Simulation summary

[r2SCAN] YbRhSn (P-62m): colour CIELAB (L*) = 77, colour CIELAB (a*) = 2, colour CIELAB (b*) = 1, colour CIELAB (C*) = 2